First-principles data

[r²SCAN+rVV10] BaCaHf2O6 (Imm2), V_{O} (q = 0) (site 3 of 3), 30-atom supercell, elemental reference states: E_f = 7.14 eV
[r²SCAN] Al3GaLa2Pd4 (C222), V_{Al} (q = 0) (4-fold site), 30-atom supercell, elemental reference states: E_f = 1.71 eV
[r²SCAN+D3(BJ)] P2ScTi2Zr (I4mm), V_{Ti} (q = 0), 30-atom supercell, elemental reference states: E_f = 1.44 eV
[HSE06] GeSi2Sn (R3m), V_{Ge} (q = 0) (site 1 of 2), 32-atom supercell, elemental reference states (remark: doubtful: it includes the strain energy of another functional's geometry): E_f = 2.16 eV
[BLYP] La2N3Ru (Immm), V_{La} (q = 0), 30-atom supercell, elemental reference states (remark: doubtful: it includes the strain energy of another functional's geometry): E_f = 6.32 eV
[WC] K3ScCl6 (R-3), neutral Sc-on-K antisite (site 1 of 2), 30-atom cell, from the pure elements (remark: doubtful: it includes the strain energy of another functional's geometry): E_f = 2.19 eV
[LDA] Al2MoTi3 (P-3m1), V_{Al} (q = 0), 54-atom supercell, elemental reference states (remark: doubtful: it includes the strain energy of another functional's geometry): E_f = 3.01 eV
[LDA] Ga3In2P5 (I-4m2), V_{Ga} (q = 0) (site 2 of 2), 30-atom supercell, elemental reference states (remark: doubtful: it includes the strain energy of another functional's geometry): E_f = 4.65 eV
[PET-OMat-S (machine-learned potential)] Cs2MgPb (Cmcm), V_{Pb} (q = 0), 32-atom supercell, elemental reference states: E_f = 1.44 eV
[HSE06] Ag5Al4 (I4/mmm), neutral C interstitial, 27-atom cell, Al-rich (remark: doubtful: it includes the strain energy of another functional's geometry): E_f = 2.09 eV
[PET-OMAD-S (machine-learned potential)] AsB2Nb5 (Fmmm), V_{Nb} (q = 0) (3-fold site), 32-atom supercell, elemental reference states: E_f = 3.22 eV
[SCAN+rVV10] Al6As5Sb (C222), V_{Al} (q = 0) (next to 3 As and 1 Sb), 24-atom supercell, elemental reference states: E_f = 3.71 eV
[r²SCAN] Ge4IrLa2Ni3 (P4mm), Ir_{Ni} (q = 0) (5-fold site), 30-atom supercell, elemental reference states: E_f = -0.33 eV
[optPBE-vdW] Al3Cu2Sr (Cmcm), Cu_{i} (q = 0), 24-atom supercell, elemental reference states (remark: doubtful: it includes the strain energy of another functional's geometry): E_f = 1.53 eV
[PBEsol] HfMgPt2Sb2 (Fdd2), Mg_{Pt} (q = 0), 24-atom supercell, elemental reference states: E_f = 4.21 eV
[HSE06] Co3Mo4 (Cmmm), Co_{Mo} (q = 0) (14-fold site), in the cobalt-rich limit, using a cell of 28 atoms (remark: doubtful: it includes the strain energy of another functional's geometry): E_f = -6.04 eV
[r²SCAN+rVV10] CeNi2Si2 (I4/mmm), neutral Ce vacancy, 25-atom cell, from the pure elements: E_f = 5.08 eV
[r²SCAN] BaN2Ti (P4/nmm), H_{i} (q = 0), 32-atom supercell, elemental reference states: E_f = 0.81 eV
[BEEF-vdW] CHfN3Ti3 (Pm-3m), N_{C} (q = 0), 32-atom supercell, elemental reference states (remark: doubtful: it includes the strain energy of another functional's geometry): E_f = -1.34 eV
[WC] InN2Sc (C2/c), Li_{i} (q = 0), 32-atom supercell, elemental reference states (remark: doubtful: it includes the strain energy of another functional's geometry): E_f = 3.09 eV
[HSE06] Al3Cu2Ti (Pm), V_{Cu} (q = 0) (9-fold site), 24-atom supercell, elemental reference states (remark: doubtful: it includes the strain energy of another functional's geometry): E_f = 0.86 eV
[HSE06] Ti4MoRu3 (P4/mmm), neutral Mo vacancy, 32-atom cell, from the pure elements (remark: doubtful: it includes the strain energy of another functional's geometry): E_f = 1.94 eV
[r²SCAN] Ba2SnBiO6 (Fm-3m), neutral Ba vacancy, 40-atom cell, from the pure elements: E_f = 6.89 eV
[LDA] ZnGa2GeO6 (P-3m1), neutral Ga-on-Zn antisite, 40-atom cell, from the pure elements (remark: doubtful: it includes the strain energy of another functional's geometry): E_f = -1.41 eV